Calculated properties

* Cs2Ca2BiSb (space group P4mm): r²SCAN+rVV10 bulk over shear modulus 2.18, longitudinal sound speed 2.66 km/s, transverse sound speed 1.42 km/s, mean sound speed 1.59 km/s, Debye temperature 134 K, minimum lattice thermal conductivity 0.25 W/(m K)
* CsRbGd2Te4 (space group P-6m2): r²SCAN+rVV10 shifted to the HSE06 gap refractive index at long wavelengths 2.49, electronic permittivity 6.20, refractive index at 589 nm 2.84, birefringence at long wavelengths 0.134, birefringence at 589 nm 0.308, onset of direct absorption at 1 per μm 2.32 eV
* ordered Hf0.5Ti0.5Pd2 (space group #12): r2SCAN electrons per atom (filled shells, Hf 5d) 2.8, band centre from the Fermi level (filled shells, Hf 5d) -2.73 eV, electrons per atom (filled shells, Ti 3d) 2.7, band centre from the Fermi level (filled shells, Ti 3d) -2.11 eV, electrons per atom (filled shells, Pd 4d) 9.3, band centre from the Fermi level (filled shells, Pd 4d) -3.25 eV
* Pb9(ClO4)2F16 (space group #148): r²SCAN+rVV10 distance to the next valence band 0.08 eV
* hexagonal niobium disilicide: r2SCAN unscreened plasma energy of free electrons 3.44 eV, least unscreened plasma energy over polarisations 3.10 eV, lowest plasmon 20.62 eV, sunlight absorbed by an opaque piece 50 %, daylight through a 10 nm film 17 %, width of hyperbolic range 0.00 eV; vs measured: plasma energy = 2.3 eV (optical)
* LiBaSb (space group #194): r²SCAN+SOC valence split off energy 0.60 eV, valence spin splitting 0.00 meV, valence spin splitting coefficient α 0.00 eV Å, conduction spin splitting 0.00 meV, conduction spin splitting coefficient α 0.00 eV Å
* Sr2PdPuO6 (space group #148): r2SCAN nearest neighbours (Pd–O) 2.03 Å, nearest neighbours (Pu–O) 2.17 Å, nearest neighbours (Sr–O) 2.53 Å
* K3ErSi3O8(OH)2 (space group #62): r2SCAN electron effective mass 0.49 electron masses
* Ca2LaUO6 (space group Pc): r²SCAN+U electron mass (at 4° from the normal to the ab plane) 2.6 m_e, electron mass (along b) 4.0 m_e, electron mass (at 4° from a) 5.3 m_e
* UP2O8Cl (space group #12): r²SCAN shifted to the HSE06 gap onset of direct absorption at 1 per μm 3.36 eV, computed onset above band gap 0.27 eV, onset of direct absorption at 10 per μm 3.62 eV, direct absorption at 589 nm 0.00 per μm, efficiency of an ideal solar cell 0.5 μm thick by direct absorption 1.9 %
* EuZr(BO3)2 (space group #148): r²SCAN+U mean spins with what they induce (Eu) 7 μB
* CaPtSi (space group #198): r2SCAN permittivity at 633 nm (ε1) 2.2, permittivity at 633 nm (ε2) 25